Task: estimate the ωB97M(2)//PBE0-D3(BJ) result for gaseous RhF3.
Answer: energy of the broken-symmetry singlet relative to the triplet 35.2 kJ/mol

Q: What does ωB97M(2)//PBE0-D3(BJ) give for gaseous MoCl4?
A: The energy of the broken-symmetry singlet relative to the triplet is 31.2 kJ/mol.

Q: What does ωB97M(2)//PBE0-D3(BJ) give for gaseous Ru(Me-amd)2 (Me-amd: N,N'-dimethylacetamidinato)?
A: The energy of the broken-symmetry singlet relative to the triplet is 28.7 kJ/mol.

Q: What does ωB97M(2)//PBE0-D3(BJ) give for gaseous WOCl2 (remark: a ground state's spin is unsure)?
A: The energy of the broken-symmetry singlet relative to the triplet is 2.5 kJ/mol.

Task: estimate the ωB97M-V//PBE0-D3(BJ) result for gaseous NiCl2(PH3) (remark: a ground state's spin is unsure).
Answer: energy of the broken-symmetry singlet relative to the triplet 32.3 kJ/mol

Task: estimate the r2SCAN-D4//PBE0-D3(BJ) result for gaseous [VBr4]2 (remark: a ground state's spin is unsure).
Answer: energy of the broken-symmetry singlet relative to the triplet 0.8 kJ/mol

Q: What does ωB97M(2)//PBE0-D3(BJ) give for gaseous TiEt2?
A: The energy of the broken-symmetry singlet relative to the triplet is 30.4 kJ/mol.

Task: estimate the ωB97M(2)//PBE0-D3(BJ) result for gaseous WO (remark: spin-orbit coupling is treated only roughly; a ground state's spin is unsure).
Answer: energy of the broken-symmetry singlet relative to the triplet 37.5 kJ/mol

Task: estimate the ωB97M-V//PBE0-D3(BJ) result for gaseous [MoF5]2 (remark: a ground state's spin is unsure).
Answer: energy of the broken-symmetry singlet relative to the triplet 0.5 kJ/mol

Q: What does ωB97M(2)//PBE0-D3(BJ) give for gaseous MoOBr2?
A: The energy of the broken-symmetry singlet relative to the triplet is 27.9 kJ/mol.

Q: What does ωB97M(2)//PBE0-D3(BJ) give for gaseous ZrBr2 (remark: a ground state's spin is unsure)?
A: The energy of the broken-symmetry singlet relative to the triplet is 14.7 kJ/mol.

Q: What does r2SCAN-D4//PBE0-D3(BJ) give for gaseous [W(OH)5]2 (remark: a ground state's spin is unsure)?
A: The energy of the broken-symmetry singlet relative to the triplet is -0.4 kJ/mol.

Task: estimate the PBE0-D3(BJ) result for gaseous PdCl2 (remark: spin-orbit coupling is treated only roughly).
Answer: energy of the broken-symmetry singlet relative to the triplet 13.6 kJ/mol

Q: What does r2SCAN-D4//PBE0-D3(BJ) give for gaseous MoBr4?
A: The energy of the broken-symmetry singlet relative to the triplet is 39.0 kJ/mol.

Q: What does ωB97M(2)//PBE0-D3(BJ) give for gaseous CH2?
A: The energy of the broken-symmetry singlet relative to the triplet is 41.3 kJ/mol.

Q: What does ωB97M-V//PBE0-D3(BJ) give for gaseous MoCl4(PMe3)2?
A: The energy of the broken-symmetry singlet relative to the triplet is 39.9 kJ/mol.

Q: What does PBE0-D3(BJ) give for gaseous [VF4]2 (remark: a ground state's spin is unsure)?
A: The energy of the broken-symmetry singlet relative to the triplet is 0.2 kJ/mol.

Task: estimate the r2SCAN-D4//PBE0-D3(BJ) result for gaseous WHCl3.
Answer: energy of the broken-symmetry singlet relative to the triplet 33.6 kJ/mol

Q: What does PBE0-D3(BJ) give for gaseous MoI4?
A: The energy of the broken-symmetry singlet relative to the triplet is 32.7 kJ/mol.

Task: estimate the PBE0-D3(BJ) result for gaseous NiCl2(tmeda) (tmeda: tetramethylethylenediamine).
Answer: energy of the broken-symmetry singlet relative to the triplet 69.0 kJ/mol

Task: estimate the r2SCAN-D4//PBE0-D3(BJ) result for gaseous PtBr2 (remark: spin-orbit coupling is treated only roughly).
Answer: energy of the broken-symmetry singlet relative to the triplet 21.5 kJ/mol

Q: What does r2SCAN-D4//PBE0-D3(BJ) give for gaseous NiHCl (remark: the program warned about an electronic state)?
A: The energy of the broken-symmetry singlet relative to the triplet is 46.9 kJ/mol.

Q: What does ωB97M(2)//PBE0-D3(BJ) give for gaseous TiBr2?
A: The energy of the broken-symmetry singlet relative to the triplet is 39.9 kJ/mol.

Q: What does r2SCAN-D4//PBE0-D3(BJ) give for gaseous CrCl4?
A: The energy of the broken-symmetry singlet relative to the triplet is 62.1 kJ/mol.

Q: What does PBE0-D3(BJ) give for gaseous NiCp2?
A: The energy of the broken-symmetry singlet relative to the triplet is 39.6 kJ/mol.

Q: What does ωB97M-V//PBE0-D3(BJ) give for gaseous ZrH2 (remark: a ground state's spin is unsure)?
A: The energy of the broken-symmetry singlet relative to the triplet is 9.2 kJ/mol.

Task: estimate the PBE0-D3(BJ) result for gaseous MoOI2.
Answer: energy of the broken-symmetry singlet relative to the triplet 26.9 kJ/mol

Task: estimate the r2SCAN-D4//PBE0-D3(BJ) result for gaseous PtF2 (remark: spin-orbit coupling is treated only roughly).
Answer: energy of the broken-symmetry singlet relative to the triplet 32.3 kJ/mol

Task: estimate the ωB97M(2)//PBE0-D3(BJ) result for gaseous NiHF.
Answer: energy of the broken-symmetry singlet relative to the triplet 47.7 kJ/mol

Q: What does ωB97M-V//PBE0-D3(BJ) give for gaseous Mo(OEt)4?
A: The energy of the broken-symmetry singlet relative to the triplet is 20.6 kJ/mol.

Task: estimate the PBE0-D3(BJ) result for gaseous [VPh4]2 (remark: a ground state's spin is unsure).
Answer: energy of the broken-symmetry singlet relative to the triplet 0.0 kJ/mol

Task: estimate the PBE0-D3(BJ) result for gaseous ZrI2 (remark: a ground state's spin is unsure).
Answer: energy of the broken-symmetry singlet relative to the triplet 16.4 kJ/mol